Calculated properties

| formula | symmetry | case | functional | remark | result |
|---|---|---|---|---|---|
| O atom loss from gaseous MoO2Cl2 to form MoOCl2 | - | - | PBE0-D3(BJ)//ωB97X-D3(BJ) | not checked against measurements | bond dissociation energy at 0 K 5.85 eV |
| a shorted capacitor of polar (Pca21) ZrO2 (001) between SrO-ended SrVO3(001) electrodes | - | 8 cation planes thick, cubic perovskite SrVO3 strained to fit the film, abrupt single-domain model, polarization counted from cubic fluorite, at the interface that the polarization points toward | r2SCAN+rVV10 | not checked against measurements; the electrode is strained by up to 6.3% | areal density of contacts from the film's Zr to the electrode's O 7.5 per nm²; shortest length of contacts from the film's Zr to the electrode's O 2.06 Å; mean length of contacts from the film's Zr to the electrode's O 2.06 Å; areal density of contacts from the film's O to the electrode's Sr 7.5 per nm²; shortest length of contacts from the film's O to the electrode's Sr 2.46 Å; mean length of contacts from the film's O to the electrode's Sr 2.46 Å |
| the aqueous cleavage of the Si-N bond of Si(NHSiH3)2(OH)-NHSiH3 (a cluster model of silicon nitride) by water (helped by H2SO4) | - | 3 further explicit waters, etchant at 1 mol/L, its parts already together, associative path | ωB97M-V/SMD//B3LYP-D4 | this method missed its lab check; the change with temperature is unreliable; ωB97M-V's Si-N barriers are far below those from measured etch rates | Gibbs energy barrier at 80 °C (largest rise from the reactants or any minimum reached first) 43.7 kJ/mol; log10 of the Eyring rate per bond in s⁻¹ (80 °C, 1 mol/L of preassociated etchant) 6.4; Gibbs energy barrier at 160 °C (largest rise from the reactants or any minimum reached first) 61.7 kJ/mol; log10 of the Eyring rate per bond in s⁻¹ (160 °C, 1 mol/L of preassociated etchant) 5.5 |
| gas-phase EI fragmentation pathway GaCl2 + e⁻ → GaCl + Cl⁺ + 2e⁻ | - | - | ωB97M-V//ωB97X-D3(BJ) | not checked against measurements | thermochemical threshold energy at 0 K 14.95 eV |
| intrinsic fault in the (111) stacking of a random fcc Ag0.917Al0.083 alloy | - | without segregation | PBEsol on r2SCAN geometries | the same calculation in r2SCAN missed its lab check | fault energy 2.6 mJ/m² |
| PSG with a cation fraction P/(P + Si) of 1/9 (model Si32P4O74) | - | one Ar atom, at one cell's lowest site, centred 2.88 Å from the nearest atom of the undisturbed glass, closest contact Ar to O 2.95 Å | PBE0-D3(BJ) on r2SCAN+rVV10 geometries | not checked against measurements; the glass is a bond-switching model | solution energy (from the free gas, negative if bound) -0.03 eV |
| hydroxylated (-111) face of monoclinic-phase HfO2 bearing 2.3 terminal and 2.3 bridging OH groups per square nanometer | - | Si atom (bonded to 3 Cl and Si, and to 2 O of the surface) of intact adsorbed Si2Cl6, coverage 0.76 per nm² | PBEsol ΔSCF on r2SCAN+rVV10 geometries | not checked against measurements; partly dissociated, with a bond stretched by over 18%; at best metastable, as a reacted form is lower | core-level Si 2p3/2 binding-energy shift (relative to Si bonded to 3 Cl and Si in gaseous Si2Cl6) -1.97 eV |
| monoclinic ZrO2 | P2_1/c | complex of a N-on-O substitution and an Al-on-Zr substitution, charge +2, on the O site with 3 Zr at 2.05 to 2.16 Å, atom: Al with 4 O at 1.82 to 1.91 Å and 1 N at 1.90 Å, part of the defect | r²SCAN | - | Bader charge of Al (ground state) 2.48 e |